* PdRuSi2 (P4mm): DFT-LDA density of states N(E) averaged over approximately E_F ± 0.2 eV 0.550 states/eV per atom, ⟨v_F⟩ 2.572 10⁵ m/s
* monoclinic Ba2MnP2O8 (C2/m), +1.6% (001) biaxial strain: r2SCAN meta-GGA (remark: doubtful) harmonic average of the effective mass of holes over crystal directions 1.928 m_0
* monoclinic Co2Ag2Ir3 (Cm), +1.6% (001) biaxial strain: HSE06 hybrid DFT (remark: doubtful: it relaxed to a cell whose proportions differ from the given one's by over 8%) total magnetic moment per atom 0.9 Bohr magnetons per atom
* monoclinic Pd5PtC2 (C2): HSE06 hybrid DFT density of states N(E) averaged over approximately E_F ± 0.2 eV 0.293 states/eV per atom
* orthorhombic ordered CdS0.6Te0.4 (Imm2), +1.5% (010) biaxial strain: PET-OMat-S (machine-learned potential) strain energy 3.168 meV per atom, mean in-plane stress σ_∥ (positive = tensile) 1.104 GPa
* rhombohedral Pb7Se3Te4 (R3m): DFT (PBEsol) (remark: doubtful) electron effective mass 0.12 m_0
* tetragonal BaAl2TiO6 (P4/mmm): evGW0@r2SCAN calculated E_g (direct) 2.112 eV
* tetragonal Fe2Ru9Cu (P4/mmm): DFT (PBEsol) total magnetic moment per atom 0.1 Bohr magnetons per atom